DFT results

formula	space group	system	theory	volume per atom [A^3/atom]
Ca2CdSn	Fm-3m	-	AM05	27.1
diniobium carbide	P-3m1	+1.5% (10-10) biaxial strain	DFT-HSE06	14.1
CdNa6Sn2	C2/m	2 GPa	DFT (LDA)	24.4
CeP2Ru2	I4/mmm	-	DFT-PBEsol	15.6